{"formula": "Li9Bi2Sb", "sg": "Immm", "xc": "PBEsol", "B0 [GPa]": 31}
{"formula": "AlGa2O6Rb3", "sg": "C2/m", "xc": "r²SCAN", "B0 [GPa]": 125}
{"formula": "Pd2Ta", "sg": "I4/mmm", "xc": "PBEsol", "B0 [GPa]": 231}
{"formula": "ScVN2", "sg": "R-3m", "xc": "PET-MAD-S 1.6 (machine-learned potential)", "B0 [GPa]": 256}
{"formula": "ScSbS2F2", "sg": "Pmn21", "xc": "rVV10", "B0 [GPa]": 28}
{"formula": "PtY2Zn", "sg": "Amm2", "xc": "PBEsol", "B0 [GPa]": 86}
{"formula": "SrTe3", "sg": "P4/mbm", "xc": "PET-OMat-S (machine-learned potential)", "B0 [GPa]": 35}
{"formula": "AlCa2Sn3", "sg": "Cm", "xc": "MACE-MPA-0 (machine-learned potential)", "B0 [GPa]": 42}
{"formula": "AsGaIn2Sb2", "sg": "I-4m2", "xc": "PBEsol", "B0 [GPa]": 49}
{"formula": "Ca4Co", "sg": "Pm-3m", "xc": "HISS", "B0 [GPa]": 27}
{"formula": "Ba2Cd2Sr", "sg": "P-3m1", "xc": "PBEsol", "B0 [GPa]": 17}
{"formula": "Ge2MgPdY", "sg": "I-4m2", "xc": "MACE-MPA-0 (machine-learned potential)", "B0 [GPa]": 89}
{"formula": "ordered ZnSe0.4Te0.6", "sg": "I-4m2", "xc": "PET-OMAD-S (machine-learned potential)", "B0 [GPa]": 54}
{"formula": "Cl2I4SnZr", "sg": "P-1", "xc": "r²SCAN", "B0 [GPa]": 14}
{"formula": "RhYZn", "sg": "Cmcm", "xc": "PBEsol", "B0 [GPa]": 114}
{"formula": "RbAuS2", "sg": "P4/mbm", "xc": "PET-MAD-S 1.6+D3(BJ) (machine-learned potential)", "B0 [GPa]": 31}
{"formula": "NiPt2W", "sg": "I4/mmm", "xc": "PET-OMat-S (machine-learned potential)", "B0 [GPa]": 261}
{"formula": "ordered In0.5Ga0.5Sb", "sg": "P3m1", "xc": "PBEsol", "B0 [GPa]": 46}
{"formula": "CuPd2Pt3", "sg": "P-3m1", "xc": "PBEsol", "B0 [GPa]": 242}
{"formula": "ordered Rb1.5K0.5O", "sg": "P-4m2", "xc": "PBEsol", "B0 [GPa]": 28}
{"formula": "AlMo2N4Ti", "sg": "P3m1", "xc": "PET-OMAD-S (machine-learned potential)", "B0 [GPa]": 223}
{"formula": "AgNiSc2", "sg": "P4/mmm", "xc": "SevenNet-0 (machine-learned potential)", "B0 [GPa]": 84}
{"formula": "ordered Cd0.5Zn0.5S0.25Te0.75", "sg": "Amm2", "xc": "PBEsol", "B0 [GPa]": 49}
{"formula": "As2O2Sr2Te3", "sg": "C2/m", "xc": "HSE06", "B0 [GPa]": 27}
{"formula": "ordered Ba1.5Ca2.5Cd", "sg": "P1", "xc": "MACE-MPA-0 (machine-learned potential)", "B0 [GPa]": 16}
{"formula": "BeZn3S4", "sg": "P-43m", "xc": "PET-OMat-S (machine-learned potential)", "B0 [GPa]": 74}
{"formula": "In2Ni3Te2", "sg": "R-3m", "xc": "SevenNet-0 (machine-learned potential)", "B0 [GPa]": 54}
{"formula": "RbIrS2", "sg": "R3m", "xc": "PBEsol", "B0 [GPa]": 77}
{"formula": "Hg4MnSe2Te3", "sg": "Imm2", "xc": "PET-OMat-S (machine-learned potential)", "remark": "not the ground state", "B0 [GPa]": 37}
{"formula": "Cs2F6MnV", "sg": "Fm-3m", "xc": "PBEsol", "B0 [GPa]": 73}
{"formula": "MgMoTi2", "sg": "P4/mmm", "xc": "PBEsol", "B0 [GPa]": 96}
{"formula": "ordered Hg0.25Zn0.75Te", "sg": "P3m1", "xc": "Stillinger-Weber (force field)", "B0 [GPa]": 49}